Simulation summary

crystal  space group  theory  net magnetic moment μ [Bohr magnetons per atom]
Rh2Zn3  I4/mmm  DFT-r2SCAN  0.0
ZnCd2Hg2Se5  I-4m2  HSEsol  0.0
In3Se4  R-3m  r2SCAN+rVV10  0.0
RhNaO2  P6_3/mmc  r2SCAN+rVV10  0.0
V2O5  C2/m  r2SCAN+rVV10  0.0
LiAu3Cd  C2/c  DFT-r2SCAN  0.0
La5N4Cl  C2/m  vdW-DF3-opt2  0.0
CaSrSi  Pnma  vdW-DF-cx  0.0